{"compound": "Al2Ir2NiCoTi2", "space_group": "P-4m2", "method": "r2SCAN", "plasma frequency [eV]": 3.65, "rms Fermi velocity [×10⁵ m/s]": 3.91, "resistivity times mean free path [×10⁻¹⁶ Ω m²]": 14.6, "lowest plasma frequency [eV]": 3.64, "highest plasma frequency [eV]": 3.66, "resistivity times mean free path along best axis [×10⁻¹⁶ Ω m²]": 14.5}
{"compound": "ZnCuIrTi", "space_group": "F-43m", "method": "r2SCAN", "unscreened plasma energy of free electrons [eV]": 4.70, "lowest plasmon [eV]": 14.82, "sunlight absorbed by an opaque piece [%]": 46, "daylight through a 10 nm film [%]": 22, "mean interband ε2 from 800 to 2500 nm": 24}
{"compound": "InPt3Ca2Si4", "space_group": "P-4m2", "method": "r2SCAN", "mean Bader basin volume (Ca) [Å³]": 13.2, "mean Bader basin volume (Pt) [Å³]": 26.2, "mean Bader basin volume (In) [Å³]": 18.6, "mean Bader basin volume (Si) [Å³]": 14.8}
{"compound": "C13H13NO3S", "space_group": "P21", "method": "r2SCAN+rVV10", "quadrupole coupling size (S) [MHz]": 3.96, "highest NQR line (S) [MHz]": 2.02}